First-principles data

1. aqueous species Fe(C4H5NO4)(H2O)3⁺, octahedral, sextet, ligand bound by 1 amine N and 2 carboxyl O; ligand, in any protonation state: L-aspartate: ωB97M-V/SMD//B3LYP-D4 with no outer waters minimum Wiberg bond order between Fe and a carboxyl O of the ligand 0.36, Fe–O(ligand carboxyl) Wiberg bond order (max.) 0.41, WBI(Fe–N_amine) 0.29, lowest Fe–OH2 Wiberg bond index 0.20, highest Wiberg bond index (WBI) between Fe and a coordinated water molecule 0.21